First-principles data

1. monoclinic GaAl$_3$P$_3$Sb [Cm, No. 8], at 4 gigapascals: DFT-PBEsol (remark: without LO-TO splitting) highest Γ-point phonon frequency 450 1/cm
2. tetragonal Ta$_3$B$_2$ [P4/mbm, No. 127]: DFT-PBEsol (remark: without LO-TO splitting) highest Γ-point phonon frequency 623 1/cm
3. hexagonal NbAgRu [P6$_3$/mmc, No. 194], lattice parameters set to NbCuAg values: DFT-PBEsol (remark: without LO-TO splitting) highest Γ-point phonon frequency 283 1/cm
4. rhombohedral GeSb$_2$S$_4$ [R$\bar{3}$m, No. 166], ε$_{biax}$ = -1% in the (0001) plane: r2SCAN+rVV10 (remark: without LO-TO splitting) highest Γ-point phonon frequency 301 1/cm
5. tetragonal Pt$_3$Ni$_2$Ag [P4/mmm, No. 123]: EAM (force field) (remark: without LO-TO splitting) highest Γ-point phonon frequency 243 1/cm
6. hexagonal Ti$_5$In [P$\bar{6}$2m, No. 189], ε$_{biax}$ = -0.5% in the (0001) plane: SevenNet-l3i5 (machine-learned potential) (remark: without LO-TO splitting) highest Γ-point phonon frequency 192 1/cm
7. rhombohedral ordered AlP$_{0.8}$Sb$_{0.2}$ [R3m, No. 160], ε$_{biax}$ = +0.5% in the (0001) plane: DFT-PBEsol (remark: without LO-TO splitting) highest Γ-point phonon frequency 441 1/cm
8. monoclinic ZrS$_2$Br$_2$ [C2/m, No. 12], ε$_{biax}$ = -1% in the (001) plane: r2SCAN+D3(BJ) (remark: without LO-TO splitting) highest Γ-point phonon frequency 558 1/cm